Simulation summary

Within r2SCAN with spin-orbit coupling, CdZn2TeSe2 in Cc is found to have an overall single-axis fraction of the VBM spin texture (r2SCAN) of 81 %, a r²SCAN spin-splitting energy ΔE at the CBM of 0.000 meV, a linear spin-splitting coefficient at the conduction band minimum (r2SCAN) of 0.04 eV Å, a Rashba-like share of the spin pattern at the bottom of the conduction band (r2SCAN meta-GGA) of 0.00 % and a valley splitting energy at the top of the valence band with the r2SCAN meta-GGA of 0.000 meV.